Crystal & System & Method & Remark & Infrared intensity (per cell, field normal to the surface) [km/mol] \\
\hline
(101)-oriented alpha-cristobalite SiO$_2$ with 4.9 Q3 Si-OH surface sites per nm² & band of the rock of CH3 bonded to N (mixed with the antisymmetric N-C stretch of CH3 bonded to N; the 2nd highest in wavenumber of 3 such; 8 modes per cell) at the reacting site before the step O-Mo(NMe2)3* → O-MoH(NMe2)2* + MeN=CH2 (earlier: Mo(NMe2)4 binds at O-H and loses NMe2 as HNMe2), cell area 1.6 nm² & rev-vdW-DF2 & not checked against measurements & 97 \\